{"compound": "(001) surface of hydroxylated monoclinic ZrO2, 7.5 bridging OH groups per nm², following adsorption of 0.9 HF per nm²", "system": "simulation cell with a 1.07 nm² cross-section parallel to the surface", "method": "r2SCAN+rVV10", "remark": "from a provisional projection", "baseline mean ICOHP per surviving O–Zr back bond, prior to modification, surface O that goes on to bond 1 added H [eV]": -6.25, "⟨ICOHP⟩ of intact O–Zr backbonds, after modification, surface O with 1 added H [eV]": -3.72}